First-principles data

* PtNiBaP3 (P21/c, monoclinic): GGA-PBEsol volumetric mass density 6.422 g/cm^3, average nearest-neighbour interatomic distance 2.364 Å, length of lattice vector a 8.097 Å, b-axis lattice constant 5.654 Å, unit cell dimension c 11.38 Å, conventional unit cell angle β 106.0 °
* LaThPt4Si4 (Cmmm): GGA-PBEsol volumetric mass density 11.84 g/cm^3, average nearest-neighbour interatomic distance 2.582 Å, length of lattice vector a 5.941 Å, b-axis lattice constant 9.945 Å, unit cell dimension c 6.000 Å, average distance from Th to its 16 nearest neighbors 3.233 Å